At the PET-OMAD-S (machine-learned potential) level, hexagonal ZnSrSb (No. 194) shows a B0 of 42 GPa.

At the PET-OMAD-S (machine-learned potential) level, monoclinic W₂InScN₆ (No. 6) shows a B0 of 119 GPa.

At the PET-OMAD-S (machine-learned potential) level, tetragonal In₂Pt₂CdMg (No. 115) shows a B0 of 91 GPa.

According to DFT (PBEsol), orthorhombic CuGe₂Te₃ (No. 44) has a B0 of 42 GPa.

At the DFT (PBEsol) level, Ta4AuSiC2 (P-6m2) shows a B0 of 235 GPa.

According to HSE06 hybrid DFT, InAl3N2P2 (P3m1) has a B0 of 117 GPa.

According to rev-vdW-DF2, cubic PtGe₂ (No. 225) has a B0 of 111 GPa.

At the DFT (PBEsol) level, tetragonal InRhZr₄ (No. 123) shows a B0 of 121 GPa.

According to MACE-MPA-0 (machine-learned potential), rhombohedral GaIrMgSr (No. 160) has a B0 of 43 GPa.

At the DFT (PBEsol) level, tetragonal Al₂Au₃Sc (No. 123) shows a B0 of 131 GPa.

At the DFT (PBEsol) level, orthorhombic TiTaC (No. 59) shows a B0 of 209 GPa.

According to HSE06 hybrid DFT, Ba3AlO (Pm-3m) has a B0 of 35 GPa.

At the DFT (PBEsol) level, orthorhombic InScY₂N₄ (No. 47) shows a B0 of 177 GPa.

According to SevenNet-l3i5 (machine-learned potential), hexagonal CdMg₃O₄ (No. 187) has a B0 of 121 GPa.

According to N12, rhombohedral LaK₂RbBr₆ (No. 146) has a B0 of 11 GPa.

According to DFT (PBEsol), cubic IrSb₂ (No. 225) has a B0 of 133 GPa.

At the MACE-MPA-0 (machine-learned potential) level, AcCuTeO6 (P312) shows a B0 of 112 GPa.

According to HSE06 hybrid DFT, ScNbAl4 (F-43m) has a B0 of 122 GPa.

At the DFT (PBEsol) level, rhombohedral In₃B₂AsSb₄ (No. 160) shows a B0 of 56 GPa.

At the DFT-LDA level, tetragonal KCs₂OI (No. 123) shows a B0 of 25 GPa.

According to MACE-MPA-0 (machine-learned potential), triclinic Bi₃SbO₈ (No. 2) has a B0 of 93 GPa.

According to SevenNet-0 (machine-learned potential), Ir2PdSi2 (P4/mbm) has a B0 of 246 GPa.

According to PET-OMAD-S+D3(BJ) (machine-learned potential), orthorhombic ZnBeS₂ (No. 26) has a B0 of 89 GPa.

According to DFT-LDA, cubic InCuMg (No. 216) has a B0 of 72 GPa.